DFT results

At the PBEsol level, a neutral Si vacancy (site 1 of 3) in SiGe (space group P3m1) (under +1.5% of biaxial strain in the (0001) plane ({111} on the underlying cubic axes), 24-atom cell) shows a calculated ε(lowest unoccupied) − ε(highest occupied) of 0.000 eV.
At the PBEsol level, Al₂InGaO₆ (space group R3, No. 146) (remark: doubtful) shows a directional harmonic mean hole mass ⟨1/mh*⟩⁻¹ of 1.672 m_0.